DFT results

| formula | symmetry | system | functional | remark | substitution energy E_sub [eV] |
|---|---|---|---|---|---|
| famatinite Cu₃SbS₄ | I4̄2m, tetragonal | Co_Sb center, 1-in-4 replacement | DFT-r2SCAN | - | -0.3 |
| In₅GaN₆ | R3, rhombohedral | P_N center (site 4 of 4), 1-in-12 replacement | rSCAN | doubtful: it includes the strain energy of another functional's geometry | 0.7 |
| Hf₅Ge₃ | P6₃/mcm, hexagonal | Ag_Hf center (8-fold site), 1-in-20 replacement | rSCAN | doubtful: it includes the strain energy of another functional's geometry | 2.0 |
| Ca₄BiTe₂I | I4/mmm, tetragonal | Si_Bi center, 1-in-4 replacement | DFT-r2SCAN | doubtful | 2.4 |
| B2 IrAl | Pm-3m | Sc substituting for Ir, 1 in 16 | r2SCAN+D3(BJ) | - | 2.0 |
| RbKAuSb | Amm2, orthorhombic | Sn_Sb center (10-fold site), 1-in-8 replacement | DFT-PBEsol | - | 1.2 |
| cubic Nb₃Sn | - | Mo_Sn center, 1-in-8 replacement | r2SCAN+SOC | - | 0.4 |
| MgMnIn₄S₈ | R3m, rhombohedral | P_S center (next to 3 In and 1 Mg), 1-in-16 replacement | r2SCAN+rVV10 | not the ground state; doubtful: it includes the strain energy of another functional's geometry | 2.5 |
| ZrNbRu2 | P4/mmm | Hf substituting for Zr, 1 in 8 | BEEF-vdW | doubtful: it includes the strain energy of another functional's geometry | -0.3 |
| NbVP | P31m, trigonal | Mn_V center, 1-in-9 replacement | DFT-PBEsol | - | 0.2 |
| Ta₃NbV₂C₆ | P4mm, tetragonal | Ti_V center (site 1 of 2), 1-in-8 replacement | DFT-r2SCAN | - | -1.4 |
| Cd₂Hg₂SeTe₃ | P4̄m2, tetragonal | Zn_Hg center, 1-in-8 replacement | r2SCAN-L | doubtful: it includes the strain energy of another functional's geometry | -0.8 |
| Ag₄CdGe₂S₇ | Cc, monoclinic | Te_S center (site 6 of 7), 1-in-14 replacement | DFT-PBEsol | - | 0.6 |
| In2GeSiO7 | Cm | Pb substituting for In, 1 in 6 | DFT (LDA) | doubtful: it includes the strain energy of another functional's geometry | 2.2 |
| Sn₄SSe₇ | - | Sb_Se center (site 7 of 7) in a sheet, 1-in-21 replacement | DFT-r2SCAN | doubtful | 1.9 |
| ZrTiIr₂Co₂Zn₂ | P4̄m2, tetragonal | Na_Zr center, 1-in-4 replacement | DFT-r2SCAN | - | 4.2 |
| Ba₂ZrRuO₆ | I4/mmm, tetragonal | N_O center, 1-in-18 replacement | DFT-PBEsol | doubtful | 3.6 |
| TiMo3C2N2 | P3m1 | B substituting for C (next to 3 Mo and 3 Ti), 1 in 8 | DFT-r2SCAN | - | 0.8 |
| ilmenite-type ZnSnO₃ | R3̄, rhombohedral | W_Zn center, 1-in-8 replacement | DFT-HSE06 | - | 2.5 |
| Sr₂Cu | I4/mcm, tetragonal | Mn_Cu center, 1-in-8 replacement | DFT (LDA) | - | 1.6 |
| CaMg2Au2 | I4/mmm | Sr substituting for Ca, 1 in 5 | MACE-MPA-0 (machine-learned potential) | - | 0.0 |
| A15 Ta₃Au | Pm3̄n, cubic | Be_Au center, 1-in-8 replacement | DFT-r2SCAN | - | 0.1 |
| MgPbSn₂Te₄ | P2/m, monoclinic | Bi_Pb center, 1-in-4 replacement | r2SCAN+rVV10 | doubtful: it includes the strain energy of another functional's geometry | 1.0 |
| Mn₂Ni₉Sb | P4/mmm, tetragonal | Si_Sb center, 1-in-4 replacement | SevenNet-l3i5 (machine-learned potential) | - | -1.1 |